Calculated properties

Q: What does GGA-PBEsol give for PbF2 (P212121, #19) (+4.5% shear, axes [100] and [010])?
A: The ΔE vs. the undeformed cell is 4.469 meV atom⁻¹ and the stress in shear is 1.805 GPa.

Q: What does PET-OMat-S (machine-learned potential) give for C15 ScAl2 (Fd-3m)?
A: The isotropic aggregate V_P is 7.811 km s⁻¹, the transverse wave speed c_T in a polycrystalline solid is 4.889 km s⁻¹ and the elastic-constant Debye temperature T_D is 609.4 K.

Task: estimate the GGA-PBEsol result for IrPtSi2 (P21/m, #11).
Answer: density of electronic states g(E) within roughly 0.2 eV on either side of the Fermi level 0.130 states/eV per atom

Task: estimate the r²SCAN result for Nb4VSe8 (P63/mmc, #194) (at 4 gigapascals).
Answer: density of electronic states g(E) within roughly 0.4 eV on either side of the Fermi level 0.334 states/eV per atom, spin polarization P close to the Fermi level 15.55 % and largest single-site spin moment (m_max) 1.792 μB

Task: estimate the GGA-PBEsol result for Mg4MnN4 (P-43m, #215).
Answer: density of electronic states g(E) within roughly 0.2 eV on either side of the Fermi level 0.241 states/eV per atom and spin polarization P close to the Fermi level 100 %

Q: What does PET-MAD-S 1.6 (machine-learned potential) give for PtPdSi (F-43m, #216)?
A: The lowest optical-branch frequency at the BZ center (negative for an imaginary mode) is 171.8 cm^-1.

Q: What does GGA-PBEsol give for HFeSe2 (Pnnm, #58)?
A: The cell volume per atom is 13.6 Å^3/atom.

Q: What does SevenNet-l3i5 (machine-learned potential) give for BaAl2TiO6 (R32, #155) (at 4 gigapascals)?
A: The cell volume per atom is 10.7 Å^3/atom.